Calculated properties

* BaSeP2O8 in C2/m: SevenNet-0 (machine-learned potential) bulk modulus 58 GPa
* Ti6NbBi in Amm2: PET-OMat-S (machine-learned potential) bulk modulus 106 GPa
* HfTa5Mn6 in Cmmm: PET-OMat-S (machine-learned potential) bulk modulus 216 GPa
* KRbZrCl4Br2 in I-4: MACE-MPA-0 (machine-learned potential) bulk modulus 5 GPa